Calculated properties

PBEsol+DMFT run on Hf2FeCu (Fm-3m), neutral Hf-on-Fe antisite, 32-atom cell finished: maximum long-time d-shell magnetic moment in the paramagnetic phase = 0.470 Bohr magnetons, instantaneous d-shell moment (maximum over sites) = 1.748 Bohr magnetons